Computed values

| formula | space group | functional | result |
|---|---|---|---|
| Au2 In1 Ti2 | P4/mbm | DFT-r2SCAN | ωp 2.56 eV; vF,rms 3.63 ×10⁵ m/s; ρ0 × λ 30.2 ×10⁻¹⁶ Ω m²; lowest free-carrier plasma energy 1.97 eV; maximum plasma energy ħω_p 3.45 eV; product of resistivity and electron mean free path along the most favourable axis 17.7 ×10⁻¹⁶ Ω m² |
| Rh3 Sb4 Sr2 | Fmmm | DFT-r2SCAN | ωp 2.27 eV; vF,rms 3.46 ×10⁵ m/s; ρ0 × λ 35.8 ×10⁻¹⁶ Ω m²; lowest free-carrier plasma energy 1.67 eV; maximum plasma energy ħω_p 2.69 eV; product of resistivity and electron mean free path along the most favourable axis 24.5 ×10⁻¹⁶ Ω m² |
| HfZr6Nb | Amm2 | DFT-r2SCAN | ωp 3.01 eV; vF,rms 3.08 ×10⁵ m/s; ρ0 × λ 18.3 ×10⁻¹⁶ Ω m²; lowest free-carrier plasma energy 2.37 eV; maximum plasma energy ħω_p 3.28 eV; product of resistivity and electron mean free path along the most favourable axis 15.0 ×10⁻¹⁶ Ω m² |
| Mg3Pd2Cu | Cmmm | DFT-r2SCAN | ωp 7.31 eV; vF,rms 9.66 ×10⁵ m/s; ρ0 × λ 9.45 ×10⁻¹⁶ Ω m²; lowest free-carrier plasma energy 6.44 eV; maximum plasma energy ħω_p 7.81 eV; product of resistivity and electron mean free path along the most favourable axis 8.70 ×10⁻¹⁶ Ω m² |
| Ca1 Ir1 Mn1 Si2 | I-4m2 | DFT-r2SCAN | ωp 3.70 eV; vF,rms 5.60 ×10⁵ m/s; ρ0 × λ 21.3 ×10⁻¹⁶ Ω m²; lowest free-carrier plasma energy 3.68 eV; maximum plasma energy ħω_p 3.73 eV; product of resistivity and electron mean free path along the most favourable axis 20.7 ×10⁻¹⁶ Ω m² |
| Co2 Ge2 La3 | Immm | DFT-r2SCAN | ωp 2.31 eV; vF,rms 2.77 ×10⁵ m/s; ρ0 × λ 27.7 ×10⁻¹⁶ Ω m²; lowest free-carrier plasma energy 2.10 eV; maximum plasma energy ħω_p 2.64 eV; product of resistivity and electron mean free path along the most favourable axis 22.2 ×10⁻¹⁶ Ω m² |
| DyHg | Pm-3m | DFT-r2SCAN | ωp 4.77 eV; vF,rms 5.59 ×10⁵ m/s; ρ0 × λ 12.8 ×10⁻¹⁶ Ω m² |
| Ag6 F12 P1 | R-3 | DFT-r2SCAN | ωp 0.44 eV; vF,rms 0.58 ×10⁵ m/s; ρ0 × λ 158 ×10⁻¹⁶ Ω m²; lowest free-carrier plasma energy 0.26 eV; maximum plasma energy ħω_p 0.50 eV; product of resistivity and electron mean free path along the most favourable axis 122 ×10⁻¹⁶ Ω m² |
| Pd3 Rh2 Ti4 | C2/m | DFT-r2SCAN | ωp 2.88 eV; vF,rms 2.50 ×10⁵ m/s; ρ0 × λ 16.9 ×10⁻¹⁶ Ω m²; lowest free-carrier plasma energy 2.56 eV; maximum plasma energy ħω_p 3.35 eV; product of resistivity and electron mean free path along the most favourable axis 12.0 ×10⁻¹⁶ Ω m² |
| Y5MgSe6 | C2/m | DFT-r2SCAN | ωp 3.30 eV; vF,rms 4.91 ×10⁵ m/s; ρ0 × λ 24.5 ×10⁻¹⁶ Ω m²; lowest free-carrier plasma energy 2.78 eV; maximum plasma energy ħω_p 3.86 eV; product of resistivity and electron mean free path along the most favourable axis 19.2 ×10⁻¹⁶ Ω m² |
| UReB4 | Cmmm | DFT-r2SCAN | ωp 1.72 eV; vF,rms 1.88 ×10⁵ m/s; ρ0 × λ 33.8 ×10⁻¹⁶ Ω m²; lowest free-carrier plasma energy 1.61 eV; maximum plasma energy ħω_p 1.80 eV; product of resistivity and electron mean free path along the most favourable axis 30.5 ×10⁻¹⁶ Ω m² |
| Ca4 Ga1 N2 Sn1 | Amm2 | DFT-r2SCAN | ωp 3.33 eV; vF,rms 6.40 ×10⁵ m/s; ρ0 × λ 32.1 ×10⁻¹⁶ Ω m²; lowest free-carrier plasma energy 0.34 eV; maximum plasma energy ħω_p 5.25 eV; product of resistivity and electron mean free path along the most favourable axis 14.1 ×10⁻¹⁶ Ω m² |
| Mg3 Ni1 Ru2 Sn3 | P-62m | DFT-r2SCAN | ωp 3.36 eV; vF,rms 4.17 ×10⁵ m/s; ρ0 × λ 19.2 ×10⁻¹⁶ Ω m²; lowest free-carrier plasma energy 2.92 eV; maximum plasma energy ħω_p 3.56 eV; product of resistivity and electron mean free path along the most favourable axis 18.4 ×10⁻¹⁶ Ω m² |
| S1 Sc4 Se2 | Cmmm | DFT-r2SCAN | ωp 2.61 eV; vF,rms 3.39 ×10⁵ m/s; ρ0 × λ 26.5 ×10⁻¹⁶ Ω m²; lowest free-carrier plasma energy 2.09 eV; maximum plasma energy ħω_p 3.11 eV; product of resistivity and electron mean free path along the most favourable axis 20.3 ×10⁻¹⁶ Ω m² |
| ScNiRh4In2 | P4/mmm | DFT-r2SCAN | ωp 1.31 eV; vF,rms 2.27 ×10⁵ m/s; ρ0 × λ 74.4 ×10⁻¹⁶ Ω m²; lowest free-carrier plasma energy 1.29 eV; maximum plasma energy ħω_p 1.32 eV; product of resistivity and electron mean free path along the most favourable axis 73.1 ×10⁻¹⁶ Ω m² |
| Hf2 Sc1 Te4 | C2/m | r²SCAN+rVV10 | ωp 2.40 eV; vF,rms 3.67 ×10⁵ m/s; ρ0 × λ 33.3 ×10⁻¹⁶ Ω m²; lowest free-carrier plasma energy 1.43 eV; maximum plasma energy ħω_p 2.97 eV; product of resistivity and electron mean free path along the most favourable axis 21.3 ×10⁻¹⁶ Ω m² |
| Al10 Ca1 Ir2 | Cmcm | DFT-r2SCAN | ωp 2.58 eV; vF,rms 5.32 ×10⁵ m/s; ρ0 × λ 41.7 ×10⁻¹⁶ Ω m²; lowest free-carrier plasma energy 2.35 eV; maximum plasma energy ħω_p 2.77 eV; product of resistivity and electron mean free path along the most favourable axis 37.4 ×10⁻¹⁶ Ω m² |
| B1 Ni2 | Fddd | DFT-r2SCAN | ωp 3.68 eV; vF,rms 2.67 ×10⁵ m/s; ρ0 × λ 10.4 ×10⁻¹⁶ Ω m²; lowest free-carrier plasma energy 2.82 eV; maximum plasma energy ħω_p 4.13 eV; product of resistivity and electron mean free path along the most favourable axis 8.77 ×10⁻¹⁶ Ω m² |
| MgZr3N | C2/m | DFT-r2SCAN | ωp 2.11 eV; vF,rms 2.36 ×10⁵ m/s; ρ0 × λ 28.6 ×10⁻¹⁶ Ω m²; lowest free-carrier plasma energy 1.81 eV; maximum plasma energy ħω_p 2.47 eV; product of resistivity and electron mean free path along the most favourable axis 22.7 ×10⁻¹⁶ Ω m² |
| I1 Mn1 Te1 | Pmmn | r²SCAN+rVV10 | ωp 2.86 eV; vF,rms 4.29 ×10⁵ m/s; ρ0 × λ 28.3 ×10⁻¹⁶ Ω m²; lowest free-carrier plasma energy 2.45 eV; maximum plasma energy ħω_p 3.42 eV; product of resistivity and electron mean free path along the most favourable axis 23.5 ×10⁻¹⁶ Ω m² |
| Pr4Mg5Ge6 | Cmc21 | DFT-r2SCAN | ωp 0.97 eV; vF,rms 3.15 ×10⁵ m/s; ρ0 × λ 178 ×10⁻¹⁶ Ω m²; lowest free-carrier plasma energy 0.72 eV; maximum plasma energy ħω_p 1.18 eV; product of resistivity and electron mean free path along the most favourable axis 124 ×10⁻¹⁶ Ω m² |
| ZnAl | R-3m | DFT-r2SCAN | ωp 11.26 eV; vF,rms 16.3 ×10⁵ m/s; ρ0 × λ 6.46 ×10⁻¹⁶ Ω m²; lowest free-carrier plasma energy 11.11 eV; maximum plasma energy ħω_p 11.56 eV; product of resistivity and electron mean free path along the most favourable axis 6.25 ×10⁻¹⁶ Ω m² |
| Pt2 Si2 Sr1 | P4/nmm | DFT-r2SCAN | ωp 4.95 eV; vF,rms 6.45 ×10⁵ m/s; ρ0 × λ 13.2 ×10⁻¹⁶ Ω m²; lowest free-carrier plasma energy 2.65 eV; maximum plasma energy ħω_p 5.77 eV; product of resistivity and electron mean free path along the most favourable axis 9.69 ×10⁻¹⁶ Ω m² |
| Ga1 In4 Sn1 | P4/mmm | DFT-r2SCAN | ωp 9.48 eV; vF,rms 13.7 ×10⁵ m/s; ρ0 × λ 7.83 ×10⁻¹⁶ Ω m²; lowest free-carrier plasma energy 9.39 eV; maximum plasma energy ħω_p 9.66 eV; product of resistivity and electron mean free path along the most favourable axis 7.70 ×10⁻¹⁶ Ω m² |
| Pd1 Ru2 Y4 | R-3m | DFT-r2SCAN | ωp 3.29 eV; vF,rms 4.76 ×10⁵ m/s; ρ0 × λ 22.4 ×10⁻¹⁶ Ω m²; lowest free-carrier plasma energy 2.95 eV; maximum plasma energy ħω_p 3.45 eV; product of resistivity and electron mean free path along the most favourable axis 20.6 ×10⁻¹⁶ Ω m² |
| Ag7Zn5 | C2/m | DFT-r2SCAN | ωp 7.32 eV; vF,rms 11.6 ×10⁵ m/s; ρ0 × λ 11.1 ×10⁻¹⁶ Ω m²; lowest free-carrier plasma energy 6.95 eV; maximum plasma energy ħω_p 7.58 eV; product of resistivity and electron mean free path along the most favourable axis 10.3 ×10⁻¹⁶ Ω m² |
| As2 Co6 Mg1 P2 | Amm2 | DFT-r2SCAN | ωp 1.44 eV; vF,rms 1.69 ×10⁵ m/s; ρ0 × λ 44.7 ×10⁻¹⁶ Ω m²; lowest free-carrier plasma energy 0.83 eV; maximum plasma energy ħω_p 2.12 eV; product of resistivity and electron mean free path along the most favourable axis 22.6 ×10⁻¹⁶ Ω m² |
| Ag2 Sc3 | I4/mmm | DFT-r2SCAN | ωp 3.23 eV; vF,rms 3.34 ×10⁵ m/s; ρ0 × λ 17.9 ×10⁻¹⁶ Ω m²; lowest free-carrier plasma energy 1.24 eV; maximum plasma energy ħω_p 3.86 eV; product of resistivity and electron mean free path along the most favourable axis 12.8 ×10⁻¹⁶ Ω m² |
| Al3 Au1 Sc2 | Pmm2 | DFT-r2SCAN | ωp 4.11 eV; vF,rms 4.53 ×10⁵ m/s; ρ0 × λ 14.7 ×10⁻¹⁶ Ω m²; lowest free-carrier plasma energy 3.30 eV; maximum plasma energy ħω_p 5.03 eV; product of resistivity and electron mean free path along the most favourable axis 10.8 ×10⁻¹⁶ Ω m² |
| Ir1 La2 Sn4 | Amm2 | DFT-r2SCAN | ωp 3.28 eV; vF,rms 4.71 ×10⁵ m/s; ρ0 × λ 23.0 ×10⁻¹⁶ Ω m²; lowest free-carrier plasma energy 2.03 eV; maximum plasma energy ħω_p 3.86 eV; product of resistivity and electron mean free path along the most favourable axis 16.7 ×10⁻¹⁶ Ω m² |
| Nb2 Ta1 Te8 V1 | R3m | r²SCAN+rVV10 | ωp 1.70 eV; vF,rms 2.73 ×10⁵ m/s; ρ0 × λ 51.9 ×10⁻¹⁶ Ω m²; lowest free-carrier plasma energy 1.11 eV; maximum plasma energy ħω_p 1.93 eV; product of resistivity and electron mean free path along the most favourable axis 38.5 ×10⁻¹⁶ Ω m² |
| Al1 In2 Pd1 Rh2 Zr3 | Amm2 | DFT-r2SCAN | ωp 2.80 eV; vF,rms 3.40 ×10⁵ m/s; ρ0 × λ 25.6 ×10⁻¹⁶ Ω m²; lowest free-carrier plasma energy 1.50 eV; maximum plasma energy ħω_p 4.34 eV; product of resistivity and electron mean free path along the most favourable axis 12.2 ×10⁻¹⁶ Ω m² |